At the DFT-PBEsol level, MgO:Sr (rock salt, 8 Sr_Mg in 16 f.u.) (one SQS supercell relaxed to zero stress, P1 symmetry, pseudocubic a ≤ b ≤ c) (remark: the same calculation in r2SCAN+rVV10 missed its lab check) shows a frequency of the a-polarised soft phonon of 216 cm^-1, a soft-mode wavenumber along b of 168 cm^-1, a frequency of the soft mode polarized along c of 309 cm^-1, a fraction of the a-axis ionic permittivity due to the soft mode of 0.12, a relative weight of the soft mode in the phonon part of the permittivity (E ∥ b) of 0.10 and a fractional soft-mode contribution to ε_ion along c of 0.07.
At the harmonic transition-state theory on rev-vdW-DF2 level, the dissociation of adsorbed SiH₄ into adsorbed SiH₃ and H on F-precovered Mo(110) (7.1 F atoms per nm²) (surface cell area 1.12 nm²) (remark: this method missed its lab check on clean surfaces' barriers; the layer rearranges into a higher form than its reference, and a lower one may exist; an adsorbed state may be short-lived; it may split as it lands) shows a log10 k_f(200 °C) in s⁻¹ of 12.8, a log10 k_f(300 °C) in s⁻¹ of 12.8 and a log10 k_f(400 °C) in s⁻¹ of 12.8.
According to PBEsol ΔSCF on r2SCAN geometries, C on O's site next to C on O's site in bixbyite In2O3 in Ia-3 (charge +2, atom: O with 4 In at 2.10 to 2.28 Å, 3.3 Å from the defect) (remark: such values missed their lab check) has a change in oxygen 1s binding energy from its perfect-crystal value of 1.04 eV.
At the BEEF-vdW on rescaled rev-vdW-DF2 geometries level, the Ru(0001) slab with a single Ti-for-Ru substitution at 2.1 Å depth (remark: the same calculation in rev-vdW-DF2 missed its lab check on pure metals) shows a ΔE_sub (Ti from Ti(s), Ru to Ru(s)) of -1.52 eV and an impurity segregation energy, E(this site) − E(same site type 4.2 Å deep) of -0.54 eV.
According to LAK on r2SCAN geometries, an O atom (bonded to 1 In, 1 Ga and 1 Zn; 2.95 Å from the defect) at interstitial H (charge -1; as H on metal; nearest metals Zn at 1.5 Å, Ga at 2.5 Å, Ga at 2.7 Å, In at 2.9 Å and Ga at 3.0 Å) in a-InGaZnO₄ cooled at a rate of 3 × 10¹² K/s (remark: such values missed their lab check; a learned potential made the glass; usually not the lowest form at this charge; includes a lasting rearrangement of the glass) has a ¹⁷O NMR quadrupolar coupling parameter C_Q of 5.03 MHz.
At the DFT-r2SCAN level, Be on C's site in 4H-SiC in P63mc (on the quasi-cubic site of C, net spin 0 μB at charge +4 and 1 μB at charge +3) (remark: it has rearranged away from the named sites; an unsure charge correction) shows a configuration-coordinate difference ΔQ between the q = +4 and q = +3 equilibrium geometries of 1.43 amu^½ Å and a largest shift in atomic position between the relaxed +4 and +3 charge states of 0.16 Å.
At the DD-RSH-CAM level, Arᵢ in InAl₇N₈ in Cm (chemically ordered alloy) shows an Ar–N nearest-neighbour bond length for charge +2 of 1.76 Å, an Ar–N nearest-neighbour bond length for charge +1 of 2.06 Å and an Ar–Al nearest-neighbour bond length for charge 0 of 2.11 Å.
According to ωB97X-D3(BJ), the gas-phase silylation TaCl5 + SiH2Cl2 → Ta(SiHCl2)Cl4 + HCl has a length of the new tantalum–silicon bond in the first reaction product of 2.55 Å, a Mayer bond order (MBO) of the newly formed Ta–Si bond in the first product of 0.86, a first product's Hirshfeld charge on tantalum of 0.46 e, a r_H–Cl (new bond in product 2) of 1.28 Å and a Mayer bond index for the H-Cl bond formed in the second product of 0.99.
According to r2SCAN+rVV10, Pca2_1 Hf₀.₅Zr₀.₅O₂:W with 12.5% W and 6.25% charge-compensating vacancies, both on the cation sublattice (zero pressure, single Zr₁₄Hf₁₂W₄O₆₄ SQS realization, lowest switching path found with all atoms free to move independently, 32 f.u.) (remark: not checked against measurements; the polar phase is strongly distorted) has a ferroelectric switching barrier of 45.7 meV per formula unit.
At the a mean-field microkinetic model on rev-vdW-DF2 (worse than guessing on published processes) level, thermal ALD of Rh on Rh(111) using RhH(PF₃)₄ and O₂ (doses: 10 Pa for 2 s then 100 Pa for 10 s, with 5 s purges) (remark: this model missed its lab check; self-limited growth; the precursor alone deposits more if its residues can form a compound; growth that counts as self-limited may still rise with the dose) shows a net Rh GPC at 200 °C of 10 atoms/nm².
According to B2GP-PLYP-D3(BJ)//ωB97X-D3(BJ), the gas-phase dissociative electron attachment e⁻ + TaClBr2 → TaClBr + Br⁻ (remark: not checked against measurements; a ground state's spin is unsure) has a thermochemical threshold at 0 K of 0.90 eV.
At the HSE06-D3(BJ)//r2SCAN+rVV10 level, the reaction ZrCl2* + F* + HCl(g) → ZrCl3* + HF(g) at a top Zr atom (originally bonded to already come out onto the surface, 6.4 Å from its site, and has 6 F) on fluorinated monoclinic ZrO2(-111), with 18.0 F per nm² (in a rebuilt form of the surface, 1.33 nm² cell) (remark: not checked against measurements; the surface has many rebuilt forms, and lower ones may exist; the surface is metastable, as it has a lower form) shows a reaction energy of the ligand uptake step of 0.15 eV.
At the PBEsol (partly with r2SCAN force constants) + Boltzmann transport (3- and 4-phonon and isotope scattering) level, GaAs (remark: only informally compared with measurements) shows a κ_lat(200 K) of 59.3 W m⁻¹ K⁻¹, a κ_lat(300 K) of 35.9 W m⁻¹ K⁻¹, a κ_lat(400 K) of 25.5 W m⁻¹ K⁻¹ and a κ_lat(600 K) of 15.6 W m⁻¹ K⁻¹. When it is measured, the thermal conductivity is 46 W/(m K) (typical value).
At the DFT-r2SCAN level, a Ga atom (bonded to 4 O; 3.15 Å from the defect) at interstitial H (charge -1; as a hydroxyl; nearest metals In at 2.6 Å, Ga at 2.8 Å, Ga at 2.8 Å, In at 2.9 Å and Ga at 3.0 Å) in amorphous In-Ga mixed oxide with a molar In-to-Ga ratio of 3:1 (remark: not checked against measurements; a learned potential made the glass; it may ionize in a larger cell; metals trap two of the electrons, and in HSE06 such forms are almost never as stable as charge +1; without the cell's charged background, about 0.2 eV higher per unit of positive charge; with the core hole its sign may differ) shows a Ga 1s BE shift (initial state only) vs. mean Ga BE of the defect-free film of 0.33 eV and a change in the atom's initial-state Ga 1s binding energy on introducing the defect of 0.01 eV.
At the r2SCAN+rVV10 level, the reaction Si-O + HF → Si-F + H-O of one molecule with one Si-O bond in hydrogen-free a-SiOC containing 9 at.% carbon (Si₄₂C₁₀O₆₄ cell) (at one Si–O–Si linkage of 125°, 1.7 Å breaking bond selected for a low-energy saddle point, target Si bonded to 3 O and 1 C, leaving O to 2 Si) (remark: this method missed its lab check on reaction energies; the glass is a bond-switching model) shows a reaction energy relative to the gas-phase molecule and the pristine glass (negative = exothermic) of -1.87 eV.
According to DFT-r2SCAN, an In atom (bonded to 6 O; 3.28 Å from the defect) at an O vacancy holding one H (charge -1; as H on metal; the missing O was bonded to 2 In and 1 Ga; nearest metals In at 1.7 Å, In at 1.8 Å, In at 2.1 Å, In at 3.0 Å and In at 3.6 Å) in a-In–Ga–Zn–O with cation ratio In:Ga:Zn = 4:1:1 (remark: such values missed their lab check, which had only other elements; a learned potential made the glass; it may ionize in a larger cell; metals trap two of the electrons, and in HSE06 such forms are almost never as stable as charge +1; the sign means little, as η is near 1) has an indium-115 quadrupolar coupling C_Q of 217 MHz and a η_Q of 0.92.